Computed values

formula  symmetry  functional  result
YPt4  Imma  r2SCAN meta-GGA  Y 4d orbital occupancy per atom 2.1; centre of gravity of the occupied Y 4d states with respect to the Fermi energy -3.29 eV; Pt 5d orbital occupancy per atom 9.0; centre of gravity of the occupied Pt 5d states with respect to the Fermi energy -3.15 eV
BaCo(PO4)2  C2/m  r²SCAN+U  Ba 5p orbital occupancy per atom 6.0; centroid of the occupied Ba 5p PDOS (E_VBM = 0) -10.11 eV; Co 3d orbital occupancy per atom 6.9; centroid of the occupied Co 3d PDOS (E_VBM = 0) -3.61 eV; P 3p orbital occupancy per atom 1.0; centroid of the occupied P 3p PDOS (E_VBM = 0) -5.02 eV
Rb3Ba2RhO6  C2/m  r2SCAN meta-GGA  O 2p orbital occupancy per atom 5.1; centroid of the occupied O 2p PDOS (E_VBM = 0) -2.32 eV
IrSiSe  P2_1/c  r2SCAN meta-GGA  Ir 5d orbital occupancy per atom 8.0; centroid of the occupied Ir 5d PDOS (E_VBM = 0) -2.93 eV; Si 3p orbital occupancy per atom 2.5; centroid of the occupied Si 3p PDOS (E_VBM = 0) -3.56 eV; Se 4p orbital occupancy per atom 4.3; centroid of the occupied Se 4p PDOS (E_VBM = 0) -3.80 eV
Tl2Mg(SeO4)2·6H2O  P21/c  r2SCAN meta-GGA  Se 4p orbital occupancy per atom 1.4; centroid of the occupied Se 4p PDOS (E_VBM = 0) -5.24 eV; O 2p orbital occupancy per atom 5.0; centroid of the occupied O 2p PDOS (E_VBM = 0) -2.88 eV
CoCl2·H2O  Pna2_1  r²SCAN+U+rVV10  Cl 3p orbital occupancy per atom 5.6; centroid of the occupied Cl 3p PDOS (E_VBM = 0) -2.11 eV
Cs3Sn2I4Cl3  Imm2  r²SCAN+rVV10  Cs 5p orbital occupancy per atom 6.0; centroid of the occupied Cs 5p PDOS (E_VBM = 0) -8.94 eV; Sn 5s orbital occupancy per atom 1.9; centroid of the occupied Sn 5s PDOS (E_VBM = 0) -6.06 eV; Sn 5p orbital occupancy per atom 1.6; I 5p orbital occupancy per atom 5.5
La2InSi2  P4/mbm  r2SCAN meta-GGA  La 5d orbital occupancy per atom 2.2; centre of gravity of the occupied La 5d states with respect to the Fermi energy -2.24 eV; La 4f orbital occupancy per atom 0.2; centre of gravity of the occupied La 4f states with respect to the Fermi energy -1.59 eV; In 5s orbital occupancy per atom 1.2; centre of gravity of the occupied In 5s states with respect to the Fermi energy -5.44 eV
Ca2PdZn3Ge4  P-4m2  r2SCAN meta-GGA  Ge 4p orbital occupancy per atom 3.6; centre of gravity of the occupied Ge 4p states with respect to the Fermi energy -3.08 eV
Gd2AuGe  Amm2  r2SCAN meta-GGA  Ge 4s orbital occupancy per atom 1.4; centre of gravity of the occupied Ge 4s states with respect to the Fermi energy -8.35 eV; Ge 4p orbital occupancy per atom 3.2; centre of gravity of the occupied Ge 4p states with respect to the Fermi energy -2.02 eV
Ag2Zn3Ga8  Cmmm  r2SCAN meta-GGA  Ag 4d orbital occupancy per atom 9.7; centre of gravity of the occupied Ag 4d states with respect to the Fermi energy -5.73 eV; Zn 3d orbital occupancy per atom 9.9; centre of gravity of the occupied Zn 3d states with respect to the Fermi energy -7.97 eV; Ga 4s orbital occupancy per atom 1.3; centre of gravity of the occupied Ga 4s states with respect to the Fermi energy -6.10 eV
Hg3ZrSe2F6  P-3m1  r2SCAN meta-GGA  Hg 5d orbital occupancy per atom 9.9; centroid of the occupied Hg 5d PDOS (E_VBM = 0) -4.66 eV; Zr 4d orbital occupancy per atom 1.5; centroid of the occupied Zr 4d PDOS (E_VBM = 0) -3.33 eV; Se 4p orbital occupancy per atom 4.6; centroid of the occupied Se 4p PDOS (E_VBM = 0) -1.12 eV
Ba3Sr3Ag2Zn  Amm2  r2SCAN meta-GGA  Ba 5p orbital occupancy per atom 6.0; centre of gravity of the occupied Ba 5p states with respect to the Fermi energy -14.35 eV; Ag 4d orbital occupancy per atom 9.9; centre of gravity of the occupied Ag 4d states with respect to the Fermi energy -4.73 eV; Zn 3d orbital occupancy per atom 10; centre of gravity of the occupied Zn 3d states with respect to the Fermi energy -7.08 eV
Hf2Ti4In2C  Immm  r2SCAN meta-GGA  Hf 5d orbital occupancy per atom 3.1; centre of gravity of the occupied Hf 5d states with respect to the Fermi energy -1.94 eV; Ti 3d orbital occupancy per atom 2.8; centre of gravity of the occupied Ti 3d states with respect to the Fermi energy -1.55 eV; In 5s orbital occupancy per atom 1.1; centre of gravity of the occupied In 5s states with respect to the Fermi energy -6.37 eV
Hf2Pd2GaSb  I-42d  r2SCAN meta-GGA  Hf 5d orbital occupancy per atom 2.9; centroid of the occupied Hf 5d PDOS (E_VBM = 0) -2.42 eV; Pd 4d orbital occupancy per atom 9.1; centroid of the occupied Pd 4d PDOS (E_VBM = 0) -4.23 eV; Ga 4s orbital occupancy per atom 1.2; centroid of the occupied Ga 4s PDOS (E_VBM = 0) -6.36 eV
CeNiSn  Pnma  r2SCAN meta-GGA  Ce 5d orbital occupancy per atom 2.4; centre of gravity of the occupied Ce 5d states with respect to the Fermi energy -2.23 eV; Ce 4f orbital occupancy per atom 1.1; centre of gravity of the occupied Ce 4f states with respect to the Fermi energy -0.37 eV; Ni 3d orbital occupancy per atom 8.9; centre of gravity of the occupied Ni 3d states with respect to the Fermi energy -1.65 eV
HgAsO3  P-31m  r2SCAN meta-GGA  Hg 5d orbital occupancy per atom 9.9; centroid of the occupied Hg 5d PDOS (E_VBM = 0) -4.71 eV; As 4s orbital occupancy per atom 0.7; centroid of the occupied As 4s PDOS (E_VBM = 0) -10.05 eV; As 4p orbital occupancy per atom 1.2; centroid of the occupied As 4p PDOS (E_VBM = 0) -5.87 eV
Ir3Cu2  R-3m  r2SCAN meta-GGA  Ir 5d orbital occupancy per atom 7.9; centre of gravity of the occupied Ir 5d states with respect to the Fermi energy -3.64 eV; Cu 3d orbital occupancy per atom 9.7; centre of gravity of the occupied Cu 3d states with respect to the Fermi energy -2.88 eV
CsTlMnBr4  P2_1/m  r²SCAN+U+rVV10  Cs 5p orbital occupancy per atom 6.0; centroid of the occupied Cs 5p PDOS (E_VBM = 0) -7.08 eV; Tl 6s orbital occupancy per atom 2.0; centroid of the occupied Tl 6s PDOS (E_VBM = 0) -3.58 eV; Tl 6p orbital occupancy per atom 0.8; Mn 3d orbital occupancy per atom 5.2
Hf2ZrPd4Sb4  I-42m  r2SCAN meta-GGA  Sb 5s orbital occupancy per atom 1.5; centroid of the occupied Sb 5s PDOS (E_VBM = 0) -9.70 eV; Sb 5p orbital occupancy per atom 3.7; centroid of the occupied Sb 5p PDOS (E_VBM = 0) -2.98 eV
Y2Ir3Ge4  Cmce  r2SCAN meta-GGA  Y 4d orbital occupancy per atom 2.2; centre of gravity of the occupied Y 4d states with respect to the Fermi energy -3.06 eV; Ir 5d orbital occupancy per atom 8.0; centre of gravity of the occupied Ir 5d states with respect to the Fermi energy -3.18 eV; Ge 4s orbital occupancy per atom 1.4; centre of gravity of the occupied Ge 4s states with respect to the Fermi energy -9.37 eV
Eu2BN2I  P21/m  r2SCAN meta-GGA  N 2p orbital occupancy per atom 4.1; centroid of the occupied N 2p PDOS (E_VBM = 0) -4.77 eV; I 5p orbital occupancy per atom 5.2; centroid of the occupied I 5p PDOS (E_VBM = 0) -5.22 eV
PdRhTiSe4  Cm  r2SCAN meta-GGA  Se 4p orbital occupancy per atom 4.4; centre of gravity of the occupied Se 4p states with respect to the Fermi energy -3.89 eV
pseudowollastonite-type barium germanate  -  r2SCAN meta-GGA  O 2p orbital occupancy per atom 5.2; centroid of the occupied O 2p PDOS (E_VBM = 0) -1.52 eV